First-principles data

According to hybrid DFT (HSE06), Cl on O's site in amorphous In-Ga-Zn oxide (In:Ga:Zn = 2:3:1) (mean over sites, Fermi level at the conduction band minimum, against ½Cl2 and ½O2) (remark: a learned potential made the glass; not checked against measurements; some of its traps are shallow in r2SCAN, and may ionise in a larger cell) has a formation energy in charge state -1 of 3.21 eV.
According to rev-vdW-DF2, CHCHC/C54-TiSi2(111) (Si-terminated) (remark: this method missed its lab check) has a reaction energy of formation from gaseous CH4 and gaseous H2 of 3.59 eV.